DFT results

[RPBE] Mo in Im-3m: density of states within about 0.4 eV of the Fermi level = 0.629 states/eV per atom
[DFT (PBE)] IrCuAl2 in Pmmm, silicon replacing aluminum (Si_Al), doped with 12.5% silicon and biaxially strained by -3% in the (100) plane: density of states within about 0.4 eV of the Fermi level = 0.347 states/eV per atom
[PW91] SnSi5 in P-3m1, In substituting for Si (site 4 of 5), 1 in 30: density of states within about 0.4 eV of the Fermi level = 0.131 states/eV per atom
[r2SCAN meta-GGA] ZrTi4N5 in R-3m, neutral N interstitial, 40-atom cell: density of states within about 0.4 eV of the Fermi level = 0.373 states/eV per atom